r²SCAN+rVV10 gives one H2 molecule in amorphous GeSe (at one cell's bottleneck, in a ring of 11 Ge and 5 Se atoms, centred 2.08 Å from the nearest atom of the undisturbed glass, closest contact H to Se 2.41 Å) (remark: a learned potential made the glass) a length of the diffusive jump over the energy barrier of 4.6 Å, a max. net displacement of a matrix atom in the diffusion jump of 0.5 Å, an E_m of that single hop from its higher-energy site (coarser settings) of 0.44 eV and a single-jump E_a from the more stable side (coarser settings) of 0.75 eV. r²SCAN+rVV10 predicts that one N2 molecule in TiO₂ glass (at one cell's bottleneck, in a ring of 7 Ti and 7 O atoms, centred 1.51 Å from the nearest atom of the undisturbed glass, closest contact N to Ti 2.21 Å) (remark: a learned potential made the glass; bonds of the glass change; a lower path may be missing) has a length of the diffusive jump over the energy barrier of 3.5 Å, a max. net displacement of a matrix atom in the diffusion jump of 2.2 Å, an E_m of that single hop from its higher-energy site (coarser settings) of 0.48 eV and a single-jump E_a from the more stable side (coarser settings) of 2.52 eV. r²SCAN+rVV10 predicts that one NH3 molecule in Si₄₀O₇₀ model of amorphous SiOₓ with x = 1.75 (at one cell's bottleneck, in a ring of 7 Si and 7 O atoms, centred 1.78 Å from the nearest atom of the undisturbed glass, closest contact N to Si 1.93 Å) (remark: the glass is a bond-switching model) has a length of the diffusive jump over the energy barrier of 3.0 Å, a max. net displacement of a matrix atom in the diffusion jump of 0.5 Å, an E_m of that single hop from its higher-energy site (coarser settings) of 0.47 eV and a single-jump E_a from the more stable side (coarser settings) of 0.76 eV. r²SCAN+rVV10 gives one NH3 molecule in amorphous GeSe2 (at one cell's bottleneck, centred 2.56 Å from the nearest atom of the undisturbed glass, closest contact H to Se 2.45 Å) (remark: a learned potential made the glass; a lower path may be missing) a length of the diffusive jump over the energy barrier of 1.1 Å, a max. net displacement of a matrix atom in the diffusion jump of 1.2 Å, an E_m of that single hop from its higher-energy site (coarser settings) of 0.30 eV and a single-jump E_a from the more stable side (coarser settings) of 0.38 eV. r²SCAN+rVV10 gives one NH3 molecule in As₂Se₃ glass (bottleneck geometry for a single cell: centre to nearest atom of the empty glass 2.41 Å, shortest guest–glass separation H···Se 2.35 Å) (remark: a learned potential made the glass; a lower path may be missing) a length of the diffusive jump over the energy barrier of 3.0 Å, a max. net displacement of a matrix atom in the diffusion jump of 1.7 Å, an E_m of that single hop from its higher-energy site (coarser settings) of 0.19 eV and a single-jump E_a from the more stable side (coarser settings) of 0.54 eV. r²SCAN+rVV10 gives one triplet O2 molecule in amorphous ZrSiO4 (at one cell's bottleneck, in a ring of 2 Zr, 4 Si and 6 O atoms, centred 1.7 Å from the nearest atom of the undisturbed glass, closest contact O to O 2.41 Å) (remark: a learned potential made the glass; the search can miss sites where the gas takes an electron or reacts) a length of the diffusive jump over the energy barrier of 5.2 Å, a max. net displacement of a matrix atom in the diffusion jump of 1.0 Å, an E_m of that single hop from its higher-energy site (coarser settings) of 0.66 eV and a single-jump E_a from the more stable side (coarser settings) of 1.82 eV. r²SCAN+rVV10 gives one Kr atom in a-SiCN:H with 21 at.% H (modeled as Si₄₆N₃₂C₂₆H₂₈) (at one cell's bottleneck, in a ring of 10 Si, 7 C and 3 N atoms, centred 1.73 Å from the nearest atom of the undisturbed glass, closest contact Kr to H 2.34 Å) (remark: the glass is a bond-switching model) a length of the diffusive jump over the energy barrier of 4.8 Å, a max. net displacement of a matrix atom in the diffusion jump of 0.4 Å, an E_m of that single hop from its higher-energy site (coarser settings) of 0.90 eV and a single-jump E_a from the more stable side (coarser settings) of 1.05 eV. r²SCAN+rVV10 predicts that one Ne atom in InGaZnO₄ glass (at one cell's bottleneck, in a ring of 2 Ga, 2 In, 1 Zn and 5 O atoms, centred 1.46 Å from the nearest atom of the undisturbed glass, closest contact Ne to O 2.22 Å) (remark: a learned potential made the glass; bonds of the glass change; the top is approximate, as no saddle converged) has a length of the diffusive jump over the energy barrier of 5.3 Å, a max. net displacement of a matrix atom in the diffusion jump of 0.4 Å, an E_m of that single hop from its higher-energy site (coarser settings) of 1.24 eV and a single-jump E_a from the more stable side (coarser settings) of 2.16 eV.